GaNb2F11 (Ibam) was studied in r2SCAN, where its magnitude of the Nb quadrupole coupling constant equals 135 MHz and its highest Nb NQR frequency equals 21.5 MHz.